Calculated properties

crystal, space group, system, method, remark, result
NbRu3Ge2, P4/mmm, "(110) surface, 10.6 Å film", r2SCAN meta-GGA, -, electronic density of states near the Fermi level (within about 0.2 eV) 0.394 states/eV per atom
(100)-oriented HfWO4 surface, "I4_1md, no. 109", film thickness 10.2 Å, MS-PBEl, -, electronic density of states near the Fermi level (within about 0.2 eV) 0.287 states/eV per atom
Hf4C2SiGe, P-6m2, -, r2SCAN+D3(BJ), -, electronic density of states near the Fermi level (within about 0.2 eV) 0.319 states/eV per atom
(001)-oriented Ba2PdGa2 surface, "C2/m, no. 12", film thickness 10.6 Å, GGA-PBEsol, -, electronic density of states near the Fermi level (within about 0.2 eV) 0.785 states/eV per atom
(100)-oriented SrZn2Sn2 surface, "P2_1/m, no. 11", film thickness 4.7 Å, r2SCAN meta-GGA, -, electronic density of states near the Fermi level (within about 0.2 eV) 0.425 states/eV per atom
(100)-oriented ScZrTiAl surface, "P4/nmm, no. 129", film thickness 4.2 Å, MS1, -, electronic density of states near the Fermi level (within about 0.2 eV) 1.370 states/eV per atom
SrZnSn2, P21/m, "(010) surface, 9.0 Å film", WC, doubtful, electronic density of states near the Fermi level (within about 0.2 eV) 0.356 states/eV per atom
CaCu2Al, "R-3m, no. 166", -, r2SCAN+D3(BJ), -, electronic density of states near the Fermi level (within about 0.2 eV) 0.397 states/eV per atom; mean carrier speed at the Fermi energy 7.920 10⁵ m/s
(110)-oriented Sc4FeGa surface, "C2/c, no. 15", film thickness 12.5 Å, HSE06 hybrid DFT, -, electronic density of states near the Fermi level (within about 0.2 eV) 0.668 states/eV per atom
(100)-oriented Y3Ir surface, "Pnma, no. 62", film thickness 7.2 Å, GGA-PBEsol, -, electronic density of states near the Fermi level (within about 0.2 eV) 1.330 states/eV per atom
(10-11)-oriented Ti2Au2C surface, "R-3m, no. 166", film thickness 10.5 Å, DFT-LDA, -, electronic density of states near the Fermi level (within about 0.2 eV) 0.566 states/eV per atom
(110)-oriented TiNiAl2 surface, "P4/mmm, no. 123", film thickness 8.0 Å, HSE06 hybrid DFT, -, electronic density of states near the Fermi level (within about 0.2 eV) 0.475 states/eV per atom